| Crystal | Space group | System | Method | Atomic volume [A^3/atom] |
|---|---|---|---|---|
| YLuN2 | P-3m1 | +1.2% biaxial strain in the (0001) plane | HSE06 | 14.3 |